Crystal, Space group, System, Theory, Remark, Result
Zr3O, -, "(11-20) film, about 11 Å thick, with Hf for the outermost Zr", PBEsol, -, mean nearest-neighbor separation 2.214 angstrom; thickness between the outermost atoms 9.738 angstrom; nearest-neighbor distance between a substituted site and the rest of the film 2.110 angstrom
ordered Sn0.2Ge0.2Si0.6, R-3m, "antimony dopant on a tin site, site fraction 1/6", PBEsol, doubtful: it relaxed to a cell whose proportions differ from the given one's by over 8%, N(E) within ~0.4 eV of E_F 0.189 states/eV per atom
Mg2YAg, -, "thin (110)-oriented layer, ~7 Å thick, outermost Mg replaced by Hg", optPBE-vdW, -, N(E) within ~0.2 eV of E_F 0.793 states/eV per atom
Li2ZnGeS4, Pc, "tin dopant on a germanium site, site fraction 1/4", HSE06, -, energy of substitution 0.03 eV
MgZrPtPd, F-43m, "copper dopant on a magnesium site, site fraction 1/8", r2SCAN+SOC, -, energy of substitution 1.00 eV
Ca3PdAg2, P4/mmm, "Pt substituting for Pd, 1 in 4", N12, -, energy of substitution -0.41 eV
ordered In0.125Ga0.875Se0.5S0.5, Pm, "bismuth dopant on a selenium site (site 3 of 4), site fraction 1/8", r2SCAN+D3(BJ)-ATM, -, energy of substitution 2.50 eV
CaPt2AlSi, P4/nmm, "(100) slab, 12.4 Å thin film", optB88-vdW, -, E_vac − E_F 4.06 eV
La6PtSe3S2, P-1, "neutral selenium vacancy (site 2 of 2), simulation box of 36 atoms", r2SCAN, -, average outward relaxation of the first-neighbor shell around the defect -0.001 angstrom; displacement d_max of the most displaced host atom 0.031 angstrom
RbCuCl3 (rubidium copper trichloride), I4/mmm, "neutral chlorine-on-copper antisite defect (4-fold site), simulation box of 30 atoms", r2SCAN, -, total magnetic moment per cell 0.000 μ_B; largest atomic spin magnetic moment 0.373 μ_B
MnTeMoO6, -, "neutral manganese vacancy in a sheet, simulation box of 36 atoms", HISS, -, calculated max. energy gap near E_F 2.890 eV; calculated HOMO-LUMO gap 2.890 eV; total magnetic moment per cell 13 μ_B; largest atomic spin magnetic moment 4.375 μ_B
WH (tungsten monohydride), P-3m1, -, r2SCAN, -, N(E) within ~0.4 eV of E_F 0.351 states/eV per atom
CuTiGe, P63mc, -, PET-OMAD-S (machine-learned potential), -, average volume per atom 14.1 Å^3/atom
NdScO4, Cm, -, HSE06, -, magnetization M 0.50 μB per atom
MgZr3N, Pmmm, "As substituting for N, 1 in 6", r2SCAN, -, lattice parameter a 3.388 angstrom; cell length b 4.563 angstrom; c 6.485 angstrom; mean dopant–neighbour distance over the 6 closest atoms 2.525 angstrom; atomic volume change ΔΩ/Ω_0 4.807 %
MnFe2PtNi2, P4mm, -, r2SCAN, not the ground state, lattice parameter a 2.698 angstrom; c 10.36 angstrom